Simulation summary

1. hydroxylated m-HfO2(001) at a bridging OH coverage of 7.6 nm⁻², surface O atom (bonded to 2 Hf, and to Al of the adsorbate; 0.6 Å below the adsorbate-free surface's top heavy atom) beside the adsorbed product of the step O-H* + AlMe2Cl → O-AlMeCl* + CH4, surface coverage 0.95 nm⁻²: r²SCAN ΔSCF on r²SCAN+rVV10 geometries (remark: its lab check passed, but had no case like this; the product may have lower forms) core-level O 1s binding energy (from the vacuum level of the adsorbate-free surface, calibrated to one measured line) 535.26 eV, core-level O 1s binding-energy shift (relative to the substrate's own line) -0.04 eV, initial-state part of the O 1s shift (relative to the substrate's own line) -0.40 eV, final-state (screening) part of the O 1s shift (relative to the substrate's own line) 0.36 eV